bare (100)-oriented Si0.5Ge0.5 surface reconstructed into a p(2×2) pattern of tilted dimers, reaction AsH3 → AsH2* + H*, 1.22 nm² cell, gas at 10 Pa
functional: transition-state theory on r²SCAN+rVV10
remark: this method missed its lab check on sticking probabilities; a lower path may exist; one random arrangement of the alloy
Arrhenius activation energy for reaction from the adsorbed state (250 °C): 0.23 eV
lg(A/s⁻¹) for the forward reaction of the adsorbed reactant, T = 250 °C: 12.5
log k (base 10, k in s⁻¹) for the surface reaction from the adsorbed state at 250 °C: 10.3
base-10 logarithm of the reverse rate coefficient in s⁻¹ at 250 °C: 2.3
log10 of the site-normalized forward reaction rate in s⁻¹ at 250 °C, treating the reaction as irreversible: 4.4

Rh(111) (clean surface), C atom (bonded to 3 H and N) of intact adsorbed MeNH2, coverage 1.01 per nm²
functional: PBEsol ΔSCF on r²SCAN+rVV10 geometries
remark: not checked against measurements
core-level C 1s binding-energy shift (relative to C bonded to 3 H and N in gaseous MeNH2, after adding the adsorbate-free surface's work function): -0.77 eV